An O atom (bonded to 1 In and 2 Ga; 2.65 Å from the defect) at an O vacancy holding one H (charge +1; as H on metal; the missing O was bonded to 1 In, 1 Ga and 1 Zn; nearest metals Ga at 2.0 Å, In at 2.1 Å, Zn at 2.7 Å, In at 3.1 Å and Ga at 3.4 Å) in InGaZnO4 quenched into the amorphous state at 270 K ps⁻¹ was studied in HSE06 on r2SCAN geometries (remark: such values missed their lab check; a learned potential made the glass), where its C_Q(¹⁷O) equals 5.94 MHz.